Q: What does DFT (PBEsol) give for a 2D form of GeSb₂SeTe₃ (under an in-plane biaxial strain of -1.5%) (remark: doubtful)?
A: The ionization potential is 4.84 eV.

Task: estimate the r2SCAN meta-GGA result for a 2D form of indium monosulfide (InS).
Answer: ionization potential 5.99 eV

Q: What does r2SCAN meta-GGA give for a sheet of Ga3P3H2 (remark: doubtful)?
A: The ionization potential is 3.62 eV.

Task: estimate the HSE06@PBE result for a 2D form of zirconium nitride bromide (ZrNBr) (under an in-plane biaxial strain of -1%).
Answer: ionization potential 6.92 eV

Task: estimate the rVV10 result for a 2D form of manganese(II) chloride (MnCl₂) (remark: not the ground state).
Answer: ionization potential 6.45 eV

Task: estimate the PBE+D3(BJ) result for a 2D form of Bi₂InSb₃Se₉ (remark: doubtful).
Answer: ionization potential 5.37 eV

Q: What does DFT (PBEsol) give for a sheet of HfZrN2Cl2 (remark: doubtful)?
A: The ionization potential is 6.66 eV.

Q: What does DFT (PBEsol) give for a 2D form of ZrSSe (constrained to the PtSSe lattice)?
A: The ionization potential is 5.60 eV.

Q: What does DFT (PBE) give for a 2D form of CdMnCl₄ (in-plane uniaxial ε = -2%, ⊥ shortest lattice translation)?
A: The ionization potential is 6.51 eV.

Task: estimate the r2SCAN meta-GGA result for a 2D form of ordered MoS₁.₅Se₀.₅ (remark: doubtful).
Answer: ionization potential 5.74 eV

Task: estimate the SCAN result for a sheet of GaSe (+0.75% biaxial strain in its plane).
Answer: ionization potential 5.99 eV

Q: What does r2SCAN meta-GGA give for a 2D form of zirconium disulfide (ZrS₂)?
A: The ionization potential is 6.81 eV.

Q: What does DFT (PBE) give for a 2D form of AsSbS₃ (remark: doubtful)?
A: The ionization potential is 6.03 eV.

Task: estimate the HSE06@PBE result for a 2D form of Sn₂PtS₂Se₄ (under an in-plane biaxial strain of +1.6%).
Answer: ionization potential 6.32 eV

Q: What does SCAN give for a 2D form of indium monotelluride (InTe)?
A: The ionization potential is 5.62 eV.

Task: estimate the HSE06 hybrid DFT result for a 2D form of WSeTe (remark: doubtful).
Answer: ionization potential 4.92 eV

Q: What does PBEsol+D3(BJ) give for a 2D form of ordered In₀.₅Ga₀.₅S (remark: doubtful)?
A: The ionization potential is 6.22 eV.

Task: estimate the DFT (PBEsol) result for a sheet of BiInTe3 (remark: doubtful).
Answer: ionization potential 5.18 eV

Q: What does DFT (PBEsol) give for a 2D form of Mg₂ZnCl₆?
A: The ionization potential is 7.95 eV.

Q: What does DFT (PBEsol) give for a 2D form of aluminum oxychloride (AlOCl)?
A: The ionization potential is 7.86 eV.

Task: estimate the HSE06 hybrid DFT result for a 2D form of ThTe₂I₂.
Answer: ionization potential 5.99 eV

Task: estimate the rev-vdW-DF2 result for a sheet of PtPdS4.
Answer: ionization potential 6.21 eV

Q: What does DFT (PBEsol) give for a sheet of SnPtTe4 (+1.2% biaxial strain in its plane)?
A: The ionization potential is 4.85 eV.

Task: estimate the HSE06 hybrid DFT result for a 2D form of ordered CdS₀.₅Se₀.₅ (remark: doubtful).
Answer: ionization potential 5.40 eV